Calculated properties

compound	symmetry	case	theory	remark	formation enthalpy [eV per atom]
Zn4HgCdSe6	P3m1	-	MACE-MPA-0+D3(BJ) (machine-learned potential)	-	-0.56
Mo2Ba2NO5	P4/mmm	-	MS-PBEl	-	-2.08
AgK3H4	Imm2	-	LDA	doubtful: it includes the strain energy of another functional's geometry	-0.22
Pb2I3Br	P-3m1	-	optB88-vdW	-	-0.91
GaPdGd	P-62m	-	MACE-MPA-0 (machine-learned potential)	-	-0.87
Cu2HPSe4	P1	-	PBEsol+D3(BJ)	doubtful: it includes the strain energy of another functional's geometry	-0.01
AlMg3B8	P6/mmm	-	PET-MAD-S 1.6 (machine-learned potential)	-	-0.20
Zr3SnPb2O9	Cmmm	-	r2SCAN	-	-2.65
SnZn3Se2Te2	P4/mmm	-	PBEsol	-	-0.21
Ca8Pd5AuZn2	Fmm2	Fmm2 order with 33% unlike pairs	HSE06	doubtful: it includes the strain energy of another functional's geometry	-0.65
CuRu8	I4/mmm	-	HSE06	-	0.18
InGaBi2	Pmm2	-	PBEsol	-	0.06
Nb4GaC2P	P-6m2	-	r2SCAN	-	-0.78
Sn5S6	C2/m	-	PBEsol	-	-0.43
Ga2TiTa5C2	Amm2	-	r2SCAN	-	-0.62
Si5C2Ge3	R3m	-	MACE-MPA-0 (machine-learned potential)	-	0.31